The complex formed by a native oxygen interstitial and a native oxygen interstitial in alpha-quartz SiO$_{2}$ [P3$_{2}$21, no. 154] (charge-state-specific ground-state geometry) was studied in DD-r2SCAN (remark: not checked against measurements), where its (−1/−2) thermodynamic transition level above the valence band edge equals 7.02 eV, its pressure coefficient of ε(-1/-2) − E$_{V}$ equals -33 meV/GPa and its pressure dependence of the (-1/-2) level depth below E$_{C}$, d(E$_{C}$ − E$_{T}$)/dP equals 162 meV/GPa.

A metal with a share of the trapped electrons at an O vacancy (charge 0) in amorphous InGaZnO4 was studied in r2SCAN ΔSCF (remark: not checked against measurements; a learned potential made the glass; some sites may ionize in a larger cell; some sites include a lasting rearrangement of the glass), where its Ga 2p BE shift vs. the defect-free film's Ga mean (average of 38 Ga sites) equals -0.40 eV, its Ga 2p BE shift vs. the defect-free film's Ga mean (lowest of 38 Ga sites) equals -1.16 eV, its E$_{b}$(Ga 2p, highest of 38 Ga sites) − E$_{b}$(Ga 2p, defect-free film mean) equals 0.34 eV, its site-to-site variation (1σ) in the Ga 2p core-level shift across the 38 sites where the atom in question is Ga equals 0.33 eV, its mean Ga 2p core-level binding-energy shift over the 30 sites bonded to 3 O (relative to the Ga mean in the defect-free film) equals -0.45 eV and its mean Ga 2p core-level binding-energy shift over the 7 sites bonded to 4 O (relative to the Ga mean in the defect-free film) equals -0.21 eV.